First-principles data

## AlAsGa2Te3(010) slab (Cm, No. 8), 10.2 Å thick
DFT (PBEsol) results
electron affinity: 4.30 eV